Ta3TiC2 in Pm by HSE06 (remark: doubtful: it includes the strain energy of another functional's geometry) => enthalpy of formation -0.78 eV per atom
HgHfS2 in R-3m by r²SCAN => enthalpy of formation -1.33 eV per atom
ZnNiRuHf in Pmmm by r²SCAN => electrical resistivity at 300 K 13.2 uOhm cm
AlB4P4Sb in I-4 by PBEsol => hole conductivity effective mass (directional harmonic mean) 0.391 m_e, G_Hill 103.1 GPa, aggregate Young's modulus Y (VRH) 246.0 GPa, single-crystal elastic constant C11 251.5 GPa, single-crystal elastic constant C12 62.05 GPa
Al2ZnSc3 in P4/mmm, +1.5% biaxial strain in the (110) plane by rSCAN => N(E) within ~0.2 eV of E_F 0.506 states/eV per atom
CdCu2GeSeTe3 in Cm, -1.5% biaxial strain in the (001) plane by optB86b-vdW => computed energy gap 0.00 eV
Al4Pt3Co in R3 by r²SCAN => N(E) within ~0.2 eV of E_F 0.584 states/eV per atom
MoNbSi2 in P3m1 by PBEsol => density 6.684 g/cm3, average distance from each atom to its closest neighbor 2.552 Å, length of lattice vector a 3.078 Å, lattice parameter c 14.84 Å, mean distance between the silicon site and the 6 closest atoms 2.570 Å
Rb2Ca2SbBi in P4mm, +1.5% uniaxial strain along [100] by HISS+SOC => computed energy gap 1.56 eV
Al3NiCoIrZr3 in P-6 by PBEsol => single-crystal elastic constant C33 195.8 GPa, single-crystal elastic constant C44 101.3 GPa, Poisson's ratio (Voigt–Reuss–Hill average) 0.308, v_L (polycrystal) 5.761 km s⁻¹, polycrystalline transverse sound velocity 3.036 km s⁻¹, Debye temperature from elastic constants 401.5 K
ordered Mg0.25Cd0.5Hg0.25O in Cmmm by r2SCAN+D3(BJ) (remark: doubtful: it includes the strain energy of another functional's geometry) => enthalpy of formation -1.43 eV per atom
Mn3GaN in P-4m2, on the lattice of Mn3AgN by MACE-MPA-0 (machine-learned potential) (remark: doubtful) => maximum zone-centre vibrational frequency of the computational cell 505.1 1/cm
RhIrW2 in Cmmm by PBEsol+DMFT => maximum dynamically screened moment of a d shell in the paramagnetic state 0.019 Bohr magnetons, maximum instantaneous local moment of a d shell 1.264 Bohr magnetons, QP mass enhancement 1.021
W3MoCo2 in Fmm2, on the lattice of Nb3MoCo2 by r²SCAN => N(E) within ~0.2 eV of E_F 0.907 states/eV per atom, orientationally averaged unscreened plasma frequency 3.387 eV, (ρλ)_avg over directions 11.98 10⁻¹⁶ Ω m²
Al4FeMn3Y2C2 in Fmmm by AM05 (remark: doubtful: it includes the strain energy of another functional's geometry) => enthalpy of formation -0.36 eV per atom
SnSrLa2O6 in R-3 by PBEsol => static refractive index n(0) averaged over directions 2.082, linear birefringence (e-ray index minus o-ray index) -0.079
ordered Sc0.4In0.2Al0.4N in C2/m, +1% biaxial strain in the (001) plane by r²SCAN (remark: without LO-TO splitting) => highest-frequency Γ mode without LO–TO splitting 731 1/cm
ordered Mg0.5Zn0.5Te in R3m, +1.5% biaxial strain in the (0001) plane, other dimensions held by r²SCAN => computed energy gap 1.72 eV
KNa4F5 in R-3m by HSE06 => computed E_g^dir 8.277 eV
K2Sn2Se5O in P1 by r²SCAN => effective mass of electrons 0.80 m_e
Al2YSc3N6 in P-3m1 by PBEsol => enthalpy of formation -1.67 eV per atom
Bi2SnSe2Te2 in R3m, +1.6% biaxial strain in the (0001) plane by rVV10 => lowest q = 0 optical phonon frequency ν_opt (minus sign if imaginary) 29.65 1/cm
Al2InNiAu2Ti3 in Amm2, on the lattice of Ti3Ir2NiInAl2 by PBEsol => N(E) within ~0.2 eV of E_F 0.763 states/eV per atom
ordered InTeBr0.5I0.5 in Cm by HSE06+D3 => volume per atom 39.4 A^3/atom